Computed values

With DFT (PBEsol), we obtain for the band of the N-C stretch of CH2 bonded to C and N (mixed with the N-C stretch of CH3 bonded to N; C-C stretch of CH3 bonded to C; the 2nd highest in wavenumber of 3 such; one mode per cell) at the reacting site before the step O-H* + O-Hf(NEtMe)3* → (O)2Hf(NEtMe)2* + HNEtMe (earlier: Hf(NEtMe)4 binds at O-H and loses NEtMe as HNEtMe) on amorphous SiO2 with 4.1 OH per nm² (1.5 nm² cell) (remark: one small patch, and a learned potential made the glass) an avg. bond length (stretching bonds) of 1.451 Å.
With rev-vdW-DF2, we obtain for the band of the symmetric Si-C stretch of CH3 bonded to Si (mixed with the bend of SiH bonded to three Si; one mode per cell) at the reacting site after the step Si-H* + SiMe3Cl → Si-SiMe3* + HCl on H–Si(100)(2×1) with one Si–H bond per dimer atom (cell covering 1.2 square nanometres) (remark: the product may have lower forms) an avg. bond length (stretching bonds) of 1.885 Å.
With r2SCAN+rVV10, we obtain for the band of the symmetric N-H stretch of weakly hydrogen-bonded NH2 bonded to Hf and Si (2 modes per cell) at the reacting site after the step N-H* + N-Hf(NH2)3* → (N)2Hf(NH2)2* + NH3 (earlier: HfCl4 binds at N-H and loses Cl as HCl, then NH3 replaces the grafted group's Cl with NH2, releasing HCl (three times)) on β-Si3N4(0001) with 6.0 NH2 and 6.0 NH per nm² (1.5 nm² cell) (remark: the product may have lower forms) an avg. bond length (stretching bonds) of 1.018 Å, a bond-parallel Cartesian force constant k_∥ between the two bonded atoms of 39.4 eV/Å² and a H-bond length d(H···N) of 2.27 Å.
Calculations on the band of the Si-H stretch of SiH3 bonded to O (the highest in wavenumber of 3 such; one mode per cell) at the reacting site after the step O-H* + SiH3(NiPr2) → O-SiH3* + HNiPr2 on amorphous InGaZnO4 with 6.9 OH/nm² (cell covering 1.2 square nanometres) with DFT (PBEsol) (remark: one small patch, and a learned potential made the glass; the product may have lower forms) yield an avg. bond length (stretching bonds) of 1.496 Å.